First-principles data

compound; space group; system; theory; shortest B-As distance (among the unstrained crystal's neighbours, at the highest stress) [Å]; longest B-As distance (among the unstrained crystal's neighbours, at the highest stress) [Å]
As1 B1; F-43m, No. 216; under (001)[110] shear, all other stress components relaxed; r2SCAN; 1.96; 2.38